{"formula": "La_Hf in an amorphous HfO2/amorphous SiO2 stack between TiN(001) electrodes with 1.7 excess O per nm²", "case": "8.7 Å from the electrode's outer plane at interface 1 (with the amorphous HfO2) and 3.5 Å from the boundary between the oxides, in the amorphous HfO2, at a site bonded to 7 O, 8.6×10¹³ per cm²", "xc": "r2SCAN", "remark": "one site in one model; includes a wider rearrangement of the stack; a lone defect's would differ; not checked against measurements", "formation energy at the electrode's Fermi level (against double hcp La and hcp Hf) [eV]": -0.25}
{"formula": "V_O in an Mo(110)/m-HfO2(010)/Mo(110) stack", "case": "4-fold Hf-coordinated site in m-HfO2, 4.1 Å from the electrode's outermost plane at interface 2, 9.4×10¹³ cm⁻²", "xc": "LAK", "remark": "one site in one model; only metastable here; not checked against measurements", "formation energy at the electrode's Fermi level (against O2 molecules) [eV]": 6.44, "scavenging energy to move this site's O into the electrode (negative if favourable) (between the electrode's inner atoms) [eV]": 5.82, "energy to move this site's O to the nearer interface (negative if favourable) [eV]": 1.50}
{"formula": "H_O substitution in the TiN(001)/amorphous Ta2O5/TiN(001) sandwich containing 5.2 extra O per nm²", "case": "at interface 1, 2.3 Å away from the last atomic plane of the electrode, bonded to 1×Ta and 1×Ti, 8.6×10¹³ cm⁻²", "xc": "r2SCAN", "remark": "one site in one model; the defect moves or rebonds away from this site; includes a wider rearrangement of the stack; not checked against measurements", "formation energy at the electrode's Fermi level (against H2 molecules and O2 molecules) [eV]": 4.05}
{"formula": "C interstitial in an Ru(0001)/amorphous Al2O3/Ru(0001) stack", "case": "distance to the outermost electrode plane 1.1 Å, interface 1, sheet density 10.5×10¹³ cm⁻²", "xc": "PBEsol", "remark": "one site in one model; not checked against measurements", "formation energy at the electrode's Fermi level (against graphite) [eV]": 0.27}